Q: What does GGA-PBEsol give for ordered Hg0.5Zn0.5Se0.5Te0.5 (Pmn2_1, No. 31)?
A: The heat of formation is -0.34 eV per atom.

Task: estimate the r²SCAN result for RhNi4Al5 (P4/mmm, No. 123).
Answer: mean atomic volume 12.1 Å³/atom

Q: What does vdW-DF-cx give for Sr3Cu2Sn4(110) surface (C2/m, No. 12) (film 8.5 angstroms in thickness)?
A: The vacuum work function is 3.24 eV.

Q: What does HSE give for a neutral indium monovacancy (V_In) (site 8 of 8) in In8N7As (Pm, No. 6) (32-atom host supercell)?
A: The N(E) within ~0.4 eV of EF is 0.082 states/eV per atom.

Task: estimate the HSE result for AgCuAl2Te4 (I-42m).
Answer: mh* (harmonic average over directions) 0.297 m₀

Task: estimate the r²SCAN result for a neutral yttrium-on-iodine antisite defect (Y_I) (site 3 of 5) in Y6CoI10 (P-1, No. 2) (34-atom host supercell).
Answer: calculated largest energy gap near the Fermi level 0.290 eV and calculated electronic gap between occupied and empty levels 0.218 eV

Task: estimate the r²SCAN result for a neutral strontium monovacancy (V_Sr) in Sr3AlO (Pm-3m, No. 221) (vs. pure elements, 40 atoms/cell) (remark: doubtful).
Answer: formation energy 1.86 eV

Q: What does HSE give for a neutral hydrogen monovacancy (V_H) in CaZnAsH (R-3m, No. 166) (56-atom host supercell)?
A: The calculated largest energy gap near the Fermi level is 0.676 eV, the calculated electronic gap between occupied and empty levels is 0.676 eV, the net spin magnetization integrated over the cell is 1 μB and the highest spin moment of any atom is 0.114 μB.

Task: estimate the MS-B86bl result for ZrNb2MoS8 (Imm2, No. 44) (remark: doubtful: a missing or small moment may come from starting with too little spin, or none).
Answer: highest spin moment of any atom 0.001 μB

Task: estimate the HSE result for lanthanum-site calcium (Ca_La) (9-fold site) in La2Pt2Ge3 (P2_1/m, No. 11) (1/8 substitution).
Answer: N(E) within ~0.4 eV of EF 0.285 states/eV per atom

Q: What does GGA-PBEsol give for nickel-site copper (Cu_Ni) in MgCeNi4 (F-43m, No. 216) (1/32 substitution)?
A: The unit-cell edge length a is 6.932 Å, the mean dopant-site bond length (CN = 6) is 2.457 Å and the relative change in volume per atom is 0.274 %.

Task: estimate the HSE03 result for Ti2Ta2AlC3 (P3m1).
Answer: c33 384.1 GPa, c44 174.1 GPa and VRH Poisson's ratio 0.195

Q: What does PBEsol+DMFT give for MnFePd2Ni4 (Pmm2, No. 25)?
A: The largest long-lived d-shell local moment in the paramagnetic state is 3.723 μB and the largest instantaneous d-shell magnetic moment is 3.852 μB.

Task: estimate the TM result for UAu2Al2 (Cmme, No. 67) (remark: not the ground state).
Answer: magnetic moment per atom 0.51 μB per atom

Q: What does r²SCAN+rVV10 give for ordered MoSe0.75Te1.25 (Pm, No. 6)?
A: The unit-cell edge length a is 5.971 Å, the lattice parameter b is 3.452 Å and the c-axis lattice parameter is 14.02 Å.

Task: estimate the HSE result for dimagnesium tricarbide (C2/m, No. 12).
Answer: calculated direct gap Eg,dir 3.123 eV

Q: What does HSE give for a neutral Al-on-Ni antisite in TiRuNiAl (F-43m) (32-atom cell, from the pure elements) (remark: doubtful: it includes the strain energy of another functional's geometry)?
A: The formation energy is 0.62 eV.

Q: What does HSE give for tin-site gallium (Ga_Sn) (next to 2 Ag, 6 Cu and 4 Ni) in Ni4AgCu4Sn3 (Cm, No. 8) (1/9 substitution)?
A: The substitution energy E_sub is -0.39 eV.

Task: estimate the PET-OMat-S (machine-learned potential) result for IrGa4Al (I4/mcm, No. 140).
Answer: c44 23.55 GPa and VRH Poisson's ratio 0.310

Q: What does r²SCAN give for nickel-site silver (Ag_Ni) (site 4 of 4) in MnFe2Ni9 (Cmmm, No. 65) (doped with 11.1% silver)?
A: The N(E) within ~0.4 eV of EF is 0.596 states/eV per atom, the DOS spin polarization near EF is -50.20 %, the net spin magnetization integrated over the cell is 15.39 μB and the highest spin moment of any atom is 3.812 μB.

Q: What does MACE-MPA-0 (machine-learned potential) give for Fe3CoNi12 (P4/mmm, No. 123)?
A: The Hill-averaged shear modulus GH is 104.2 GPa, the Young's modulus (Voigt–Reuss–Hill average) is 268.8 GPa, the c11 is 307.8 GPa, the c12 is 166.1 GPa, the c13 is 165.8 GPa and the c33 is 307.8 GPa.

Task: estimate the r²SCAN result for a neutral mercury monovacancy (V_Hg) (site 4 of 5) in CdHg5STe5 (Cm, No. 8) (36-atom host supercell).
Answer: calculated electronic gap between occupied and empty levels 0.000 eV

Q: What does r²SCAN give for neutral oxygen at an interstitial site (O_i) in Sr2Au2Al (Fdd2, No. 43) (30-atom host supercell)?
A: The largest displacement of a host atom is 0.314 Å.

Q: What does r²SCAN give for aluminum-site indium (In_Al) in Pu3Al (P4mm, No. 99) (1/8 substitution)?
A: The N(E) within ~0.4 eV of EF is 1.524 states/eV per atom, the DOS spin polarization near EF is 0.60 %, the net spin magnetization integrated over the cell is 0.306 μB and the highest spin moment of any atom is 4.610 μB.